First-principles data

r2SCAN meta-GGA gives Al4FeMg [Pmma] a resistivity times mean free path along worst axis of 25.6 ×10⁻¹⁶ Ω m² and a spin polarisation of current of 45 %.
r2SCAN meta-GGA predicts that HfRh2 [Cmmm] has a resistivity times mean free path along worst axis of 21.8 ×10⁻¹⁶ Ω m².
r2SCAN meta-GGA gives La5CoAg [C2/c] a resistivity times mean free path along worst axis of 42.4 ×10⁻¹⁶ Ω m².
r2SCAN meta-GGA gives AgAu4Ga [Imma] a resistivity times mean free path along worst axis of 12.7 ×10⁻¹⁶ Ω m².
r2SCAN meta-GGA gives MgP2Zr [R-3m] a resistivity times mean free path along worst axis of 51.1 ×10⁻¹⁶ Ω m².
r2SCAN meta-GGA gives CuGa3La2Ni4 [P-4m2] a resistivity times mean free path along worst axis of 25.1 ×10⁻¹⁶ Ω m².
r2SCAN meta-GGA gives In2RuSc2 [I4/mmm] a resistivity times mean free path along worst axis of 23.0 ×10⁻¹⁶ Ω m².
r2SCAN meta-GGA predicts that Si5Y3 [Fdd2] has a resistivity times mean free path along worst axis of 37.2 ×10⁻¹⁶ Ω m².
r2SCAN meta-GGA predicts that Pt2RhIn [P4/mmm] has a resistivity times mean free path along worst axis of 8.76 ×10⁻¹⁶ Ω m².
r2SCAN meta-GGA gives Cd2F9K3Na [P-3m1] a resistivity times mean free path along worst axis of 270 ×10⁻¹⁶ Ω m² and a spin polarisation of current of -100 %.
r2SCAN meta-GGA predicts that MgZr6Zn2 [C2/m] has a resistivity times mean free path along worst axis of 20.4 ×10⁻¹⁶ Ω m².
r2SCAN meta-GGA gives Sc2V4Si3C3 [C2/c] a resistivity times mean free path along worst axis of 28.7 ×10⁻¹⁶ Ω m².
r2SCAN meta-GGA predicts that La3Ru2 [R-3c] has a resistivity times mean free path along worst axis of 36.5 ×10⁻¹⁶ Ω m².
r2SCAN meta-GGA gives Rh6Ga5Al [Immm] a resistivity times mean free path along worst axis of 15.9 ×10⁻¹⁶ Ω m².
r2SCAN meta-GGA predicts that CuGe4Zr2 [Cmcm] has a resistivity times mean free path along worst axis of 48.9 ×10⁻¹⁶ Ω m².
r2SCAN meta-GGA predicts that Ga2Rh2Zn3 [C2/m] has a resistivity times mean free path along worst axis of 27.6 ×10⁻¹⁶ Ω m².
r2SCAN+rVV10 gives CoTe2Ti [Cmce] a resistivity times mean free path along worst axis of 353 ×10⁻¹⁶ Ω m² and a spin polarisation of current of 36 %.
r2SCAN meta-GGA predicts that CuMg7 [P-6m2] has a resistivity times mean free path along worst axis of 13.5 ×10⁻¹⁶ Ω m².
r2SCAN meta-GGA predicts that CaCu2Ga [P6_3/mmc] has a resistivity times mean free path along worst axis of 31.8 ×10⁻¹⁶ Ω m².
r2SCAN meta-GGA gives B2TaZr [Amm2] a resistivity times mean free path along worst axis of 22.9 ×10⁻¹⁶ Ω m².
r2SCAN meta-GGA gives Al8LaSc3 [P3m1] a resistivity times mean free path along worst axis of 18.4 ×10⁻¹⁶ Ω m².
r2SCAN meta-GGA predicts that La2Pd2Zn [P4/mbm] has a resistivity times mean free path along worst axis of 21.2 ×10⁻¹⁶ Ω m².
r2SCAN+rVV10 predicts that BiLaSi [Cmcm] has a resistivity times mean free path along worst axis of 37.4 ×10⁻¹⁶ Ω m².
r2SCAN meta-GGA predicts that RhTi6Zn5 [Immm] has a resistivity times mean free path along worst axis of 50.7 ×10⁻¹⁶ Ω m².